Within DFT (PBE), GaAlNSb (Pmm2) is found to have a density of states within about 0.2 eV of the Fermi level of 0.318 states/eV per atom and a mean Fermi velocity of 7.411 10⁵ m/s.
AuGaS₂ (P4/nmm) (in the AuGaSe₂ lattice) was studied in DFT (PBE) (remark: doubtful), where its density of states within about 0.2 eV of the Fermi level equals 0.271 states/eV per atom.
RbTiSSe (Pmm2) (in the KTiSSe lattice) was studied in DFT (PBE), where its density of states within about 0.2 eV of the Fermi level equals 0.619 states/eV per atom, its mean Fermi velocity equals 1.264 10⁵ m/s, its spin polarisation near the Fermi level equals 99.08 % and its largest spin moment on one atom equals 0.971 μB.
Within DFT (PBE), ordered Sn₀.₅Ge₀.₅ (R3̄m) (biaxially strained by +3% in the (0001) plane) is found to have a density of states within about 0.2 eV of the Fermi level of 0.189 states/eV per atom and a mean Fermi velocity of 4.796 10⁵ m/s.
Within rev-vdW-DF2, YZn₂ (Fd3̄m) is found to have a density of states within about 0.2 eV of the Fermi level of 0.726 states/eV per atom.
Ni₂AuAlSb₂ (R3m) ((0001) plane strained biaxially by -3.6%, remaining dimensions unchanged) was studied in DFT (PBE), where its density of states within about 0.2 eV of the Fermi level equals 0.354 states/eV per atom.
Within DFT (LDA), PtNiGeSi (Pmn2₁) (biaxially strained by +0.8% in the (100) plane) is found to have a density of states within about 0.2 eV of the Fermi level of 0.288 states/eV per atom, an energy relative to the unstrained cell of 1.007 meV/atom and a mean in-plane stress, positive in tension of 1.519 GPa.
Within DFT (PBE), Ru₂CoAg (Pmmm) is found to have a density of states within about 0.2 eV of the Fermi level of 1.418 states/eV per atom, a spin polarisation near the Fermi level of -11.42 %, a largest spin moment on one atom of 0.886 μB, a Drude plasma energy (mean over directions) of 5.196 eV and a resistivity times mean free path, ρλ (mean over directions) of 6.950 10⁻¹⁶ Ω m².
An isolated sheet of ordered NbS₀.₅Se₁.₅ (in the Re₂SSe₃ lattice) was studied in DFT (r2SCAN), where its density of states within about 0.2 eV of the Fermi level equals 0.931 states/eV per atom.
NiZnSb (F-43m) (+1% uniaxial strain along [111]) was studied in DFT (PBEsol), where its density of states within about 0.2 eV of the Fermi level equals 0.373 states/eV per atom, its mean Fermi velocity equals 8.459 10⁵ m/s, its energy relative to the unstrained cell equals 0.542 meV/atom and its uniaxial stress, positive in tension equals 1.096 GPa.
BaPd₂As₂ (C2/m) was studied in AM05, where its density of states within about 0.2 eV of the Fermi level equals 0.476 states/eV per atom.
Within DFT (PBEsol), Pb₂RuTaO₆ (Pmm2) is found to have a density of states within about 0.2 eV of the Fermi level of 0.297 states/eV per atom, a spin polarisation near the Fermi level of -42.57 % and a largest spin moment on one atom of 0.714 μB.
NiCo₃Si₄ (R3) was studied in DFT (LDA), where its density of states within about 0.2 eV of the Fermi level equals 0.388 states/eV per atom.
Within DFT (PBE), NbW2Mo2 (Fmmm) (+1% biaxial strain in the (100) plane) is found to have a density of states within about 0.2 eV of the Fermi level of 0.495 states/eV per atom.
Within DFT (r2SCAN), PdPt₂ (P3̄m1) is found to have a density of states within about 0.2 eV of the Fermi level of 1.816 states/eV per atom and a mean Fermi velocity of 3.567 10⁵ m/s.
Within DFT (r2SCAN), HfNbCN (R3m) is found to have a density of states within about 0.2 eV of the Fermi level of 0.325 states/eV per atom and a mean Fermi velocity of 6.702 10⁵ m/s.
Within r2SCAN+SOC, Nb₂CAl MAX phase is found to have a density of states within about 0.2 eV of the Fermi level of 0.372 states/eV per atom.
In₃N₂Sb (I4̄m2) was studied in LDA (VWN), where its density of states within about 0.2 eV of the Fermi level equals 0.302 states/eV per atom.
Within DFT (LDA), TaWCo₆ (P6̄m2) is found to have a density of states within about 0.2 eV of the Fermi level of 0.928 states/eV per atom, a shear modulus (Hill average) of 157.2 GPa, a Young's modulus (Hill average) of 405.7 GPa, an elastic constant C11 of 542.1 GPa, an elastic constant C12 of 228.2 GPa and an elastic constant C13 of 191.5 GPa.
An isolated sheet of NiSb₂Te₄ (both in-plane lattice constants changed by +1%) was studied in DFT (PBE), where its density of states within about 0.2 eV of the Fermi level equals 0.838 states/eV per atom, its energy relative to the unstrained cell equals 1.498 meV/atom and its mean in-plane stress, positive in tension equals 1.023 N/m.
ordered Si₀.₅Sn₀.₅ (Fm3̄m) was studied in DFT (r2SCAN) (remark: doubtful: the k-mesh, or the interpolation on it, may be too coarse), where its density of states within about 0.2 eV of the Fermi level equals 0.503 states/eV per atom and its mean Fermi velocity equals 12.97 10⁵ m/s.
Within r2SCAN+rVV10, NbMnSi (P6̄2m) is found to have a density of states within about 0.2 eV of the Fermi level of 0.857 states/eV per atom, a spin polarisation near the Fermi level of -35.51 % and a largest spin moment on one atom of 2.694 μB.
Ta₅WN₃ (Cm) (biaxially strained by -3% in the (100) plane) was studied in DFT (r2SCAN), where its density of states within about 0.2 eV of the Fermi level equals 0.394 states/eV per atom, its energy relative to the unstrained cell equals 44.94 meV/atom and its mean in-plane stress, positive in tension equals -18.89 GPa.
Within PW91, TaP (tantalum monophosphide) (P6̄m2) is found to have a density of states within about 0.2 eV of the Fermi level of 0.147 states/eV per atom.
Within WC, an isolated sheet of HfSTe (both in-plane lattice constants changed by +0.5%) (remark: doubtful) is found to have a density of states within about 0.2 eV of the Fermi level of 0.172 states/eV per atom.
TiTaS4 (Cmmm) was studied in RPBE, where its density of states within about 0.2 eV of the Fermi level equals 0.485 states/eV per atom.
Within DFT (r2SCAN), TiVO₄ (Cmmm) (+1% axial strain in the [001] direction) is found to have a density of states within about 0.2 eV of the Fermi level of 0.456 states/eV per atom, a spin polarisation near the Fermi level of 100 % and a largest spin moment on one atom of 1.013 μB.
BaMnAu₂ (P4/mmm) (biaxially strained by -1% in the (110) plane) was studied in DFT (PBEsol), where its density of states within about 0.2 eV of the Fermi level equals 0.657 states/eV per atom, its mean Fermi velocity equals 4.852 10⁵ m/s, its spin polarisation near the Fermi level equals -42.77 %, its largest spin moment on one atom equals 3.860 μB, its energy relative to the unstrained cell equals 2.192 meV/atom and its mean in-plane stress, positive in tension equals -1.520 GPa.
Within DFT (PBE), NiCu (R3̄m) is found to have a density of states within about 0.2 eV of the Fermi level of 1.110 states/eV per atom, a mean Fermi velocity of 2.728 10⁵ m/s, a spin polarisation near the Fermi level of -63.24 %, a largest spin moment on one atom of 0.475 μB, a Drude plasma energy (mean over directions) of 5.622 eV and a Drude plasma energy (in the basal plane) of 5.879 eV.
Experimentally, Ni (Fm-3m) has an ordered moment of 0.6 μB (fcc, for Ni, 0 K, neutron diffraction). fcc nickel was studied in PBEsol+SOC, where its density of states within about 0.2 eV of the Fermi level equals 1.709 states/eV per atom, its mean Fermi velocity equals 2.777 10⁵ m/s and its largest spin moment on one atom equals 0.696 μB.
rammelsbergite (nickel diarsenide) (Pnnm) was studied in DFT (PBE), where its density of states within about 0.2 eV of the Fermi level equals 0.394 states/eV per atom, its Drude plasma energy (mean over directions) equals 4.441 eV and its resistivity times mean free path, ρλ (mean over directions) equals 13.79 10⁻¹⁶ Ω m².
HfTiN2 (P4/mmm) (+1.2% shear strain between [100] and [001]) was studied in LAK, where its density of states within about 0.2 eV of the Fermi level equals 0.409 states/eV per atom, its mean Fermi velocity equals 7.401 10⁵ m/s, its energy relative to the unstrained cell equals 0.698 meV/atom and its shear stress equals 1.756 GPa.